Crystal & Space group & Case & Functional & Remark & Result \\
\hline
Ca$_{2}$MgGeS$_{4}$ & P3m1 & - & r²SCAN & - & formation energy from the elements -1.68 eV atom⁻¹ \\
BaZnAs$_{2}$ & Pnma & - & r2SCAN+rVV10 & - & net spin moment 0.00 μB/atom \\
ThRuTe & F-43m & - & HSE06 & - & computed minimum direct band gap 1.10 eV \\
MgIn$_{2}$(P$_{2}$S$_{6}$)$_{2}$ & P2 & - & r2SCAN+rVV10 & - & computed band gap 2.18 eV \\
Zr$_{6}$Ni$_{7}$Sn$_{6}$ (011) surface & C222 & - & r²SCAN & - & surface energy σ 1.95 J/m2 \\
Lu$_{3}$V$_{7}$SbSiO$_{24}$ & P1 & - & HSE06 & - & cell volume per atom 11.4 Å³ per atom \\
Co$_{3}$Ga (0001) surface & P6$_{3}$/mmc & - & r²SCAN & - & surface energy σ 1.52 J/m2 \\
Ba$_{2}$MnTiO$_{6}$ (11-20) surface & R3m & on: anion & r²SCAN & - & ΔE_H* (anion site) -1.34 eV \\
CdSnSbP (110) surface & Cc & - & r2SCAN+rVV10 & may be polar & surface energy σ 0.65 J/m2 \\
CrTiNb$_{10}$Te$_{16}$ & Pm & - & r²SCAN & the magnetic order is undecided & net spin moment 0.09 μB/atom \\
LaInN$_{2}$ & Pna2$_{1}$ & - & HSE06 & - & cell volume per atom 18.3 Å³ per atom \\
Be3B7N7Te3 & P1 & interstitial H & r2SCAN+rVV10, against HSE06's band edges & - & formation energy of H_i⁺ at the VBM 1.03 eV \\